formula; space group; theory; volume [Å³/atom]
Al2CS; R-3m, no. 166; PET-OMAD-S (machine-learned potential); 12.0
HfZrSe2Te2; C2/m; PBE+D3(BJ); 26.7